Q: What does r2SCAN meta-GGA give for vacancy-assisted germanium migration in Ni2Al3 in P-3m1 (from substitutional Ge on the Ni sublattice plus an Ni vacancy, the most stable pair having Ge on an Al site)?
A: The magnetic moment of Ge (at the transition state) is 0 μB, the relaxation volume (at the transition state) is 10.1 Å³, the shortest Ge-Ni distance (at the transition state) is 2.38 Å and the shortest Ge-Al distance (at the transition state) is 2.61 Å.

Q: What does r2SCAN meta-GGA give for germanium diffusing interstitially in NbB2 in P6/mmm?
A: The magnetic moment of Ge (at the transition state) is 0 μB, the relaxation volume (at the transition state) is 28.3 Å³, the shortest Ge-B distance (at the transition state) is 2.14 Å and the shortest Ge-Nb distance (at the transition state) is 2.55 Å.